* CoCu2SiSe4 (space group I-42m): MACE-MPA-0 (machine-learned potential) (remark: not the ground state) shear modulus (VRH average) 22.57 GPa, modulus of elasticity (Hill average) 60.62 GPa, second-order elastic constant C11 81.91 GPa, second-order elastic constant C12 56.32 GPa, second-order elastic constant C13 54.65 GPa, second-order elastic constant C33 82.50 GPa
* Mg3Te2S (space group Cm): r²SCAN+D3(BJ) shear modulus (VRH average) 8.84 GPa, modulus of elasticity (Hill average) 23.45 GPa, frequency of the highest optical mode at Γ in the computed cell 342.8 cm⁻¹, mixing energy relative to MgTe and MgS in the R-3m structure 34.22 meV atom⁻¹, Hill-averaged Poisson ratio 0.326
* PtAg2Cu4 (space group I4/mmm): MACE-MPA-0 (machine-learned potential) shear modulus (VRH average) 40.40 GPa, modulus of elasticity (Hill average) 108.1 GPa, second-order elastic constant C11 175.9 GPa, second-order elastic constant C12 60.62 GPa, second-order elastic constant C13 98.73 GPa, second-order elastic constant C33 131.1 GPa
* TiHfNiAu (space group P4mm): SevenNet-l3i5 (machine-learned potential) shear modulus (VRH average) 40.24 GPa, modulus of elasticity (Hill average) 109.9 GPa, second-order elastic constant C11 183.9 GPa, second-order elastic constant C12 128.8 GPa, second-order elastic constant C13 103.8 GPa, second-order elastic constant C33 184.8 GPa
* SrTl2O2 (space group R-3m): PET-OMAD-S+D3(BJ) (machine-learned potential) shear modulus (VRH average) 26.40 GPa, modulus of elasticity (Hill average) 68.48 GPa, second-order elastic constant C11 101.2 GPa, second-order elastic constant C12 44.96 GPa, second-order elastic constant C13 36.65 GPa, second-order elastic constant C33 74.93 GPa
* YIn2Sc3O6 (space group C2/m): MACE-MPA-0 (machine-learned potential) shear modulus (VRH average) 38.96 GPa, modulus of elasticity (Hill average) 103.1 GPa, frequency of the highest optical mode at Γ in the computed cell 521.4 cm⁻¹, mixing energy relative to YScO2 and InScO2 in the R-3m structure -8.096 meV atom⁻¹, Hill-averaged Poisson ratio 0.323, polycrystalline longitudinal sound velocity 5.679 km s⁻¹
* Mg2ZnS2Se (space group Cmc21): PET-OMAD-S+D3(BJ) (machine-learned potential) shear modulus (VRH average) 17.75 GPa, modulus of elasticity (Hill average) 48.55 GPa, Hill-averaged Poisson ratio 0.368, polycrystalline longitudinal sound velocity 5.107 km s⁻¹, isotropic aggregate VS 2.334 km s⁻¹, Debye temperature derived from elastic moduli 280.2 K
* Zn3Sc2O6 (space group R3m): PET-OMat-S (machine-learned potential) shear modulus (VRH average) 52.51 GPa, modulus of elasticity (Hill average) 140.2 GPa, second-order elastic constant C11 232.1 GPa, second-order elastic constant C12 131.3 GPa, second-order elastic constant C13 82.75 GPa, second-order elastic constant C33 221.2 GPa
* Mg5STe4 (space group Imm2): PET-OMAD-S (machine-learned potential) shear modulus (VRH average) 12.54 GPa, modulus of elasticity (Hill average) 33.86 GPa, Hill-averaged Poisson ratio 0.350, polycrystalline longitudinal sound velocity 3.900 km s⁻¹, isotropic aggregate VS 1.871 km s⁻¹, Debye temperature derived from elastic moduli 199.8 K
* LiYRhSb (space group F-43m): PET-OMAD-S (machine-learned potential) shear modulus (VRH average) 45.73 GPa, modulus of elasticity (Hill average) 119.1 GPa, second-order elastic constant C11 140.9 GPa, second-order elastic constant C12 79.64 GPa, second-order elastic constant C44 59.82 GPa, Hill-averaged Poisson ratio 0.302
* In4GaAs5 (space group Imm2): PET-OMat-S (machine-learned potential) shear modulus (VRH average) 27.07 GPa, modulus of elasticity (Hill average) 68.82 GPa, Hill-averaged Poisson ratio 0.271, calculated Vickers hardness (empirical relation) 4.088 GPa, polycrystalline longitudinal sound velocity 4.041 km s⁻¹, isotropic aggregate VS 2.264 km s⁻¹
* Al2NP (space group P-4m2): vdW-DF3-opt2 shear modulus (VRH average) 64.11 GPa, modulus of elasticity (Hill average) 164.0 GPa, second-order elastic constant C11 232.0 GPa, second-order elastic constant C12 65.53 GPa, second-order elastic constant C13 97.69 GPa